Computed values

WC gives AlAu3Mn2 (P4mm, tetragonal) a net spin moment of 1.34 Bohr magnetons per atom.
PBEsol gives Pt2Co3Si4 (P3m1) an average volume per atom of 13.5 Å3/atom.